Simulation summary

Formula & Theory & Remark & E$_{seg}$ relative to the most stable bulk Ir site (negative = bound) [eV] \\
\hline
boundary diffusion of Mg in fcc Ir along the Σ11 (113)[1-10] symmetric tilt boundary & RPBE & the same calculation in r2SCAN missed its lab check & -0.23 \\